First-principles data

[LDA] TiV2Mo (space group Fm-3m): electronic DOS in a window of about ±0.2 eV centered on the Fermi energy = 1.802 states/eV per atom, average electron speed at the Fermi level = 3.586 10⁵ m/s
[MACE-MPA-0 (machine-learned potential)] Zr3NiSi3 (space group C2/m): G_VRH = 94.55 GPa, aggregate Young's modulus Y (VRH) = 234.2 GPa, Hill-averaged Poisson ratio = 0.239
[rigid-ion Morse (force field)] Sc2GeO5 (space group I41/amd): single-crystal elastic constant C44 = 88.05 GPa, highest phonon frequency at q = 0 for the cell used in the calculation = 983.9 1/cm, Hill-averaged Poisson ratio = 0.291, isotropic aggregate VP = 8.689 km s⁻¹, transverse acoustic velocity vT in polycrystalline form = 4.714 km s⁻¹, elastic-constant Debye temperature TD = 663.0 K
[OFR2] Y4PtIn3 (space group P4/mmm): electronic DOS in a window of about ±0.4 eV centered on the Fermi energy = 0.617 states/eV per atom